| formula | space group | case | method | remark | result |
|---|---|---|---|---|---|
| otherwise H-saturated Si(001)(2×1) | - | reaction SbH3(g) → SbH2* + H* (dissociative adsorption; SbH2 goes to the Ge atom and H to the Si atom) at the two atoms of one dimer (bare Si and bare Ge), 2.36 nm² cell | rev-vdW-DF2//r2SCAN+rVV10 | not checked against measurements | adsorption energy before reaction (negative if bound) -0.72 eV; reaction energy (from the separated reactants to the product) -2.26 eV |
| hexafluoroacetylacetone (enol) adsorbed on bare AlN(10-10) | - | coverage 1.08 per nm², intact | r2SCAN+rVV10 | at best metastable, as a reacted form is lower in r2SCAN+rVV10 | net Bader charge on the adsorbate -0.85 e; vacuum level shift on adsorption -0.07 eV |
| bare W(110) | - | reaction Mo(PhEt)2 → C16H19Mo* + H* (by C-H scission; Mo(PhEt)2 = bis(ethylbenzene)molybdenum) at a full inhibitor layer of pyridine (bound by pyridine → C5H4N* + ½ H2; 4.7 per nm²), less one molecule per cell,, 1.48 nm² cell, gas at 10 Pa | transition-state theory on optB88-vdW//r2SCAN+rVV10 | not checked against measurements; a spectator ligand has slipped on or left its metal; a structure isn't fully relaxed; other bonds change too; the inhibitors move aside, over an unknown barrier; with estimated vibrations | log10 of the reaction probability per collision (250 °C) -4.7 |
| CH2CHCH adsorbed on Rh(111) | - | - | optB88-vdW//rev-vdW-DF2 | the same calculation in rev-vdW-DF2 missed its lab check | formation energy (against CH4(g) and H2(g)) 2.33 eV |
| Ru(0001) surface with a monolayer of hydrogen adsorbed at fcc hollow sites | - | C atom (in C11H24N3Zr, which has no bond to the surface; bonded to 3 H and N; C-N 1.44 Å) of reacted ZrCp(NMe2)3 (turned into C11H24N3Zr (with H from the slab, with no bond to the surface)), coverage 0.99 per nm² | PBEsol ΔSCF on r2SCAN+rVV10 geometries | not checked against measurements; other products may be lower; the hole is probably overscreened in this small cell; a charge-transfer final state, so the main line may lie higher | core-level C 1s binding-energy shift (relative to C bonded to 3 H and N in gaseous ZrCp(NMe2)3, after adding the adsorbate-free surface's work function) 0.52 eV |
| free-standing ZrO$_{2}$ slab (parent phase: tetragonal P42/nmc, orientation: (100), cation layers: 8) | - | indexed on a 3.6 × 3.6 × 5.2 Å cell, with 1 × (O added as a peroxide) on each face per 37 Å² cell | r2SCAN+rVV10 | not checked against measurements; it may have no barrier to the lower form; only metastable | surface energy (mean of both faces, relative to the crystal and free O2 at 0 K) 1.83 J/m²; energy relative to the bulk monoclinic (P21/c) phase and free O2 at 0 K 595.8 meV per cation; energy above the lowest structure found for this film 65 meV per cation; magnitude of the difference between its faces' vacuum levels 0.00 eV |
| aqueous reaction between HF and Ge(OH)$_{3}$-Cl that breaks the Ge–Cl bond | - | 3 further explicit waters, etchant at 1 mol/L, associative path | LC-ωPBE-D3(BJ)/SMD//B3LYP-D4 | this method missed its lab check; the change with temperature is unreliable | log10 of the Eyring rate per bond in s⁻¹ (80 °C, 1 mol/L of etchant) 5.8 |
| SiMe4 adsorbed on α-cristobalite SiO2(101) with 4.9 single silanols per nm² | - | coverage 0.61 per nm², intact | ωB97M-V//r2SCAN+rVV10 | the same calculation in r2SCAN+rVV10 missed its lab check | adsorption energy (negative if bound) -0.45 eV |
| gas-phase atomization of ScF to Sc + F | - | - | ωB97M-V//ωB97X-D3(BJ) | not checked against measurements; spin-contaminated | bond dissociation energy at 0 K 6.10 eV |
| clean RuAl(110) | - | surface Ru atom (bonded to H, 6 Al and 4 Ru, and to C of the adsorbate; 0.1 Å above the adsorbate-free surface's top heavy atom; one of 2 alike) beside reacted GaMe3 (split into CH3Ga (on Ru), CH3 (on Ru) and CH3 (on Al and Ru)), coverage 1.00 per nm² | PBEsol ΔSCF on r2SCAN+rVV10 geometries | its lab check passed, but had no case like this; other products may be lower | core-level Ru 3d5/2 binding-energy shift (relative to the substrate's own line) 0.10 eV |
| bilayer of H-WSTe (S-W-Te from the bottom) on MoSe2 in AbA AbA stacking | - | sites lettered from the bottom, anions in capitals, strained to a common lattice | HSE06-D3(BJ) on r2SCAN+rVV10 geometries | not checked against measurements; sensitive to the layer spacing, which this method didn't relax | energy relative to AbA BcB stacking 146.87 meV per unit cell |
| Mo$_{3}$Al intermetallic | Pm-3n, no. 223 | V$_{Al}$ | DFT-PBEsol | the same calculation in r2SCAN missed its lab check on diffusion in compounds | migration barrier 4.08 eV; activation energy of diffusion, formation plus migration (stoichiometric crystal at 300 °C) 7.22 eV |
| (Ca, Si) co-doped layered hexagonal AlN with 8.33% Ca and 8.33% Si on the cation sites, layers held flat | - | clamped to the wurtzite phase's (0001) plane at -1% biaxial strain, one quasi-random Al40Ca4Si4N48 cell | r2SCAN+rVV10 | - | effective coordination number of Al 3.3; mean bond length of Al 1.803 Å; effective coordination number of Ca 4.2; mean bond length of Ca 2.109 Å; effective coordination number of Si 3.4; mean bond length of Si 1.725 Å |
| Ru$_{2}$Al$_{3}$ intermetallic | I4/mmm, no. 139 | 0.2 at.% excess Ru | r2SCAN + dilute-defect thermodynamics | this method missed its lab check on diffusion in compounds; uses lower magnetic states in which it wasn't relaxed | effective activation energy at 300 °C of diffusion by the Al antisite-vacancy pair, formation plus migration (along c) 9.84 eV |
| CH$_{2}$CHC* → CHCHC* + H* on the Mo/N-terminated β-Mo$_{2}$N(001) surface | - | - | harmonic transition-state theory on r2SCAN+rVV10//rev-vdW-DF2 | the same calculation in rev-vdW-DF2 missed its lab check on barriers | log10 of the backward rate constant in s⁻¹ (300 °C, per site at unit coverages) 5.6 |
| non-crystalline In–Ga–Zn oxide with [In]:[Ga]:[Zn] = 1:1:2 | - | O atom (bonded to 1 In and 3 Zn; 3.18 Å from the defect) at an O vacancy (charge +2; the missing O was bonded to 2 In and 2 Zn; nearest metals Zn at 2.0 Å, In at 2.4 Å, In at 2.4 Å, Zn at 3.0 Å and Ga at 3.4 Å) | HSE06 on r2SCAN geometries | such values missed their lab check; a learned potential made the glass; includes a lasting rearrangement of the glass | quadrupole coupling C_Q of ¹⁷O 2.45 MHz |